Computed values

crystal, symmetry, case, method, remark, result
SrCeI4, No. 15, "(100) slab, t_film = 8.3 Å", LDA, -, work function φ 4.01 eV
KRbLiHgF6, No. 216, -, SevenNet-0 (machine-learned potential), -, bulk modulus K 35 GPa
Ti4Pt3NiGe4, P-4m2, "As substituting for Ge (4-fold site), 1 in 16", PET-OMat-S+D3(BJ) (machine-learned potential), -, energy of substitution 0.16 eV
Zr3Ti3Ge2Si, P-62m, "(10-10) surface, 18.2 Å film", r2SCAN, -, mean density of states in a window of roughly ±0.2 eV centred on EF 0.732 states/eV per atom
Y4Cu4O4SeS3, No. 107, -, MACE-MPA-0+D3(BJ) (machine-learned potential), -, ΔEf -2.11 eV per atom
Y4ScAg5, No. 123, -, PBEsol, -, bulk modulus K 78 GPa
Sr2Sb, No. 139, "(100) slab, t_film = 12.4 Å", LDA, doubtful: it includes the strain energy of another functional's geometry, surface energy σ 0.60 J/m2
Zr3Ta3Al2C4, P3m1, "Ge substituting for Al (next to 6 Al, 3 Ta and 3 Zr), 1 in 6", HSE06, -, energy of substitution -0.30 eV
Hf2CN4, No. 164, -, WC, doubtful: it includes the strain energy of another functional's geometry, ΔEf -1.23 eV per atom
VPt3SSe7, No. 6, -, r²SCAN+D3(BJ), -, unit cell dimension a 6.402 Å; b 3.657 Å; unit-cell parameter c 10.45 Å
Cs2Te3, No. 36, "(110) slab, t_film = 6.9 Å", HSE06@PBE, -, electron affinity 2.56 eV
Sr3BeN2O, No. 123, "(110) slab, t_film = 5.3 Å", HSE06, -, electron affinity 1.54 eV
BaZnO2, No. 33, "(100) slab, t_film = 6.3 Å", LDA, -, valence band maximum below the vacuum level 3.57 eV
Nb2WSi3Ge3, C2, -, PBEsol, -, aggregate compressional wave velocity VP 6.628 km s⁻¹; S-wave velocity of the polycrystalline material 4.056 km s⁻¹; θD^el 543.5 K
Hf5Te4, No. 87, "substitutional indium impurity at the hafnium site (In_Hf) (13-fold site), substituted fraction x = 1/15", PBEsol, -, mean density of states in a window of roughly ±0.4 eV centred on EF 0.542 states/eV per atom
SrPd4Si2, No. 136, -, r²SCAN+rVV10, -, mean density of states in a window of roughly ±0.4 eV centred on EF 0.443 states/eV per atom
A15 Mo3Ge, -, "substitutional aluminum impurity at the germanium site (Al_Ge), doped with 25% aluminum", r2SCAN, -, mean density of states in a window of roughly ±0.4 eV centred on EF 0.477 states/eV per atom
InAl3BAs5, No. 160, -, PET-OMAD-S (machine-learned potential), without LO-TO splitting, ω_max(Γ) 615 1/cm
ordered Sn0.5Ge0.25Si0.25, No. 6, -, PBEsol, -, lowest optical phonon frequency at Γ (imaginary shown as negative) 25.28 1/cm
VRh3, No. 221, "substitutional gold impurity at the rhodium site (Au_Rh), substituted fraction x = 1/24", PBEsol, -, mean density of states in a window of roughly ±0.4 eV centred on EF 0.786 states/eV per atom
TiTaB3, No. 63, "neutral tantalum vacancy (V_Ta), simulation box of 50 atoms", HISS, -, mean density of states in a window of roughly ±0.4 eV centred on EF 0.164 states/eV per atom
Rb2LiAs, No. 63, "(010) slab, t_film = 20.5 Å", PET-MAD-S 1.6+D3(BJ) (machine-learned potential), -, surface energy σ 0.62 J/m2
ordered Mg0.2Hg0.4Zn0.4Te, No. 119, "(100) slab, t_film = 4.5 Å", r2SCAN, -, electron affinity 3.49 eV
Hf4AuS8, No. 119, "neutral gold interstitial (Au_i), simulation box of 26 atoms", OFR2, -, mean density of states in a window of roughly ±0.4 eV centred on EF 0.338 states/eV per atom
SrPtZn, No. 62, "(010) slab, t_film = 8.9 Å", HSE06, -, work function φ 3.04 eV
Ru6NiCu2Al5, P4mm, "Fe substituting for Ru (site 3 of 6), 8.33% Fe", r2SCAN, -, degree of spin polarisation around EF -22.30 %; maximum spin magnetic moment on a single atom 2.413 μ_B
Cu3AsS4, No. 215, "substitutional vanadium impurity at the arsenic site, substituted fraction x = 1/4", TM, doubtful: it includes the strain energy of another functional's geometry, energy of substitution -2.22 eV
Ca6PdBi2, No. 189, "(10-10) slab, t_film = 14.5 Å", PBEsol, -, mean density of states in a window of roughly ±0.2 eV centred on EF 0.603 states/eV per atom
Y5InTe4, -, "(001) film, about 9 Å thick (on the ordered crystal's own axes), with Tl for the outermost In", r2SCAN, -, mean density of states in a window of roughly ±0.2 eV centred on EF 0.374 states/eV per atom
K2MgGeS4, C2, "(100) surface, 10.6 Å film", rMS-RPBEl, -, electron affinity 2.71 eV
BaTiAs2O8, No. 147, "substitutional nitrogen impurity at the oxygen site (N_O) (4-fold site), substituted fraction x = 1/24", r²SCAN+rVV10, -, total magnetization of the cell 1 μ_B; maximum spin magnetic moment on a single atom 0.644 μ_B
MnZn2N3, No. 36, "(100) slab, t_film = 4.7 Å", PBEsol, not the ground state, surface energy σ 1.20 J/m2